Crystal & System & Functional & Remark & Initial-state O 1s binding energy relative to the average for oxygen in the defect-free film [eV] & Initial-state O 1s core-level shift (CLS) from the same atom's binding energy in the pristine structure [eV] \\
\hline
a-InGaZnO$_{4}$ obtained at a quenching rate of 270 K ps⁻¹ & O atom (bonded to 1 In, 1 Ga and 1 Zn; 3.97 Å from the defect) at interstitial H (charge -1; as a hydroxyl; nearest metals Zn at 2.6 Å, In at 2.7 Å, In at 2.7 Å, In at 2.7 Å and In at 2.9 Å) & r2SCAN & not checked against measurements; a learned potential made the glass; it may ionize in a larger cell; metals trap two of the electrons, and in HSE06 such forms are almost never as stable as charge +1; without the cell's charged background, about 0.2 eV higher per unit of positive charge; with the core hole its sign may differ & -0.04 & 0.28 \\